DFT results

(101)-oriented TiV₅Mn₄ surface (space group P4/mmm, no. 123), d_slab = 11.2 Å by DFT (PBEsol) => near-Fermi-level density of states (DOS, window half-width ≈ 0.2 eV) 0.835 states/eV per atom
Ta₂Pt₃S₂Se₈ (space group C2/m, no. 12), ultrathin sheet, thickness of 2 layers by r2SCAN+D3(BJ) => near-Fermi-level density of states (DOS, window half-width ≈ 0.2 eV) 0.239 states/eV per atom
(100)-oriented Rh₂Ge surface (space group Pnma, no. 62), d_slab = 5.4 Å by HSE06 hybrid DFT => near-Fermi-level density of states (DOS, window half-width ≈ 0.2 eV) 0.457 states/eV per atom
V2CrCo (space group P4/mmm), (110) surface, 6.1 Å film by N12 => near-Fermi-level density of states (DOS, window half-width ≈ 0.2 eV) 1.439 states/eV per atom, spin polarization near the Fermi level -9.75 %, largest on-site spin moment 0.689 μ_B
(110)-oriented MnFeCoPd surface (space group P4mm, no. 99), d_slab = 7.7 Å by DFT (PBEsol) => near-Fermi-level density of states (DOS, window half-width ≈ 0.2 eV) 1.005 states/eV per atom, spin polarization near the Fermi level -14.13 %, largest on-site spin moment 3.900 μ_B
Co2PdAl3 (space group P4/mmm), (110) surface, 5.9 Å film by GAM => near-Fermi-level density of states (DOS, window half-width ≈ 0.2 eV) 0.658 states/eV per atom, spin polarization near the Fermi level -22.10 %, largest on-site spin moment 1.056 μ_B
(001)-oriented WPt₂ surface (space group Cmcm, no. 63), d_slab = 4.5 Å by r2SCAN+SOC => near-Fermi-level density of states (DOS, window half-width ≈ 0.2 eV) 0.836 states/eV per atom
(001)-oriented Nb₃WMo₈ surface (space group Immm, no. 71), d_slab = 4.7 Å by r2SCAN meta-GGA => near-Fermi-level density of states (DOS, window half-width ≈ 0.2 eV) 1.577 states/eV per atom
(100)-oriented Hf₅N₄ surface (space group I4/m, no. 87), d_slab = 14.2 Å by r2SCAN+D3(BJ) => near-Fermi-level density of states (DOS, window half-width ≈ 0.2 eV) 0.446 states/eV per atom
(112̄0)-oriented ZrTa₂WC₄ surface (space group R3m, no. 160), d_slab = 7.9 Å by r2SCAN+D3(BJ)-ATM => near-Fermi-level density of states (DOS, window half-width ≈ 0.2 eV) 0.399 states/eV per atom
(110)-oriented VMo₃ surface (space group Fm3̄m, no. 225), d_slab = 8.7 Å by r2SCAN+SOC (remark: doubtful) => near-Fermi-level density of states (DOS, window half-width ≈ 0.2 eV) 0.728 states/eV per atom
SrAg2In5, (010) film, about 12 Å thick (on the ordered crystal's own axes), with Pb for the outermost In by HSE03 => near-Fermi-level density of states (DOS, window half-width ≈ 0.2 eV) 0.392 states/eV per atom